r²SCAN gives LaMgCu (#12) a ΔEf of -0.15 eV per atom.
r²SCAN+rVV10 predicts that La7GaCl12 (R-3) has a ΔEf of -2.33 eV per atom.
r²SCAN+rVV10 gives Sn3Te2S (#71) a ΔEf of -0.29 eV per atom.
r²SCAN gives YPt8P2 (#12) a ΔEf of -0.71 eV per atom.
r²SCAN+rVV10 predicts that Mg3(PO4)2·8H2O (#15) has a ΔEf of -1.73 eV per atom.
r²SCAN gives Ti2Pt2GaSb (I-42d) a ΔEf of -0.96 eV per atom.
r²SCAN predicts that Sm3TbO6 (R-3) has a ΔEf of -3.75 eV per atom.
r²SCAN gives ZnAu2(SO4)4 (#43) a ΔEf of -1.12 eV per atom.
r²SCAN predicts that La5InGe2 (#140) has a ΔEf of -0.74 eV per atom.
r²SCAN gives Cs3HgH5 (#140) a ΔEf of -0.23 eV per atom.
r²SCAN gives FeRh2Cu (P4/mmm) a ΔEf of -0.09 eV per atom.
r²SCAN+rVV10 gives Cs2RhBr2Cl4 (#139) a ΔEf of -1.45 eV per atom.
r²SCAN predicts that LaNi2In5 (#71) has a ΔEf of -0.39 eV per atom.
r²SCAN predicts that CoNi2 (#139) has a ΔEf of -0.01 eV per atom.
r²SCAN predicts that YTa2Co9 (#166) has a ΔEf of -0.06 eV per atom.
r²SCAN gives Mg8PdGa2 (C2/m) a ΔEf of -0.22 eV per atom.